Calculated properties

| formula | theory | longest Ti-F bond length within the adsorbate [Å] |
|---|---|---|
| Ti(CH3CH(CH2)CH3)F3 adsorbed on Al-terminated γ-TiAl(110) | rev-vdW-DF2 | 2.05 |